We ran r²SCAN on the S_{O} defect in monoclinic hafnium oxide (space group P21/c) (on the O site with 3 Hf neighbours at a mean 2.08 Å, net spin 0 μB at charge 0 and 1 μB at charge -1) (remark: one charge would lose its carrier to a band; the host also self-traps holes; such energies were too low in their lab check) and found that its Eem for hole capture at q = -1 (vertical, if radiative) is 4.21 eV.